DFT results

With HSE06 hybrid DFT, we obtain for Ag2In4BiSbSe4 (C222) (on the lattice of Ag2In4BiSbTe4) a calculated band gap of 0.0 eV.
Calculations on tetragonal Cd4MnS4Se (I-4, no. 82) (ferromagnetic order) with HSE06 hybrid DFT yield a calculated band gap of 1.9 eV.
Calculations on LuAgO2 (P63/mmc) (+1.12% shear strain between [0001] and [1-100]) with DD-RSH-CAM yield a calculated band gap of 4.3 eV.
Calculations on monoclinic BaGeAs2O8 (C2/m, no. 12) with r2SCAN meta-GGA yield a calculated band gap of 3.7 eV.
Calculations on monoclinic SnCd5S3TeSe2 (Cm, no. 8) with HSE06 hybrid DFT yield a calculated band gap of 0.0 eV.
With DFT (PBEsol), we obtain for monoclinic CaMg3Ge8O20 (Pm, no. 6) a calculated band gap of 2.8 eV.
Calculations on rhombohedral BaMgSeSO8 (R3, no. 146) (at p = 10 GPa) with DD-RSH-CAM yield a calculated band gap of 9.4 eV.
With HSE06 hybrid DFT, we obtain for monoclinic Ba2AlGeP (P2_1/m, no. 11) a calculated band gap of 0.6 eV.
With HSE06 hybrid DFT, we obtain for trigonal ordered In0.5Al0.5P0.25As0.75 (P3m1, no. 156) a calculated band gap of 1.3 eV.
With HSE06+D3, we obtain for rhombohedral PtS2 (R-3m, no. 166) (at p = 6 GPa) a calculated band gap of 1.5 eV. As measured, PtS2 (P-3m1) at ambient pressure has a band gap of 0.95 eV.
With HISS, we obtain for monoclinic PdNiGe2 (P2_1/m, no. 11) (-3.6% [001] uniaxial strain) a calculated band gap of 0.0 eV.
With HSE06 hybrid DFT, we obtain for trigonal Na2BePbP2 (P3m1, no. 156) a calculated band gap of 0.9 eV.
Calculations on ZrAl3-type Pd3In (I4/mmm, no. 139) (under biaxial strain of +1% in the (001) plane) with HSE06 hybrid DFT yield a calculated band gap of 0.0 eV.
Calculations on trigonal Mo2CrRuN4 (P-3m1, no. 164) (P-3m1 ordering, 9% unlike pairs) with HSE12s yield a calculated band gap of 0.0 eV.
With DFT-LDA, we obtain for trigonal Ge3Pb8C (P3m1, no. 156) a calculated band gap of 0.0 eV.
Calculations on monoclinic H4FeO2Br2 (C2/m, no. 12) (parallel spin configuration) with DFT-LDA yield a calculated band gap of 0.0 eV.
With OFR2, we obtain for cubic TaCo7 (Fm-3m, no. 225) a calculated band gap of 0.0 eV.
With AM05, we obtain for Mo3Co2NiSi3 (P3m1) (+2% uniaxial strain along [1-100], other dimensions held) a calculated band gap of 0.0 eV.
Calculations on orthorhombic NOBr (Pnma, no. 62) with evGW0@r2SCAN yield a calculated band gap of 2.8 eV.
With HSE06 hybrid DFT, we obtain for rhombohedral AlLiF6 (R-3, no. 148) (lattice parameters set to AlAgF6 values) (remark: doubtful: a missing or small moment may come from starting with too little spin, or none) a calculated band gap of 0.0 eV.
Calculations on 10H-ZnS with HSE06 hybrid DFT yield a calculated band gap of 3.4 eV. As measured, ZnS (phase not stated) has a band gap of 3.8 eV (298 K).
Calculations on orthorhombic C2HCl5 (Pnma, no. 62) (at p = 1.5 GPa) with HSE06+D3 yield a calculated band gap of 6.2 eV.
With DFT (PBEsol), we obtain for tetragonal BeCu2GeS4 (I-4, no. 82) a calculated band gap of 0.9 eV.
With DFT-LDA, we obtain for trigonal Ba3RuSb2O6 (P-3m1, no. 164) a calculated band gap of 0.0 eV.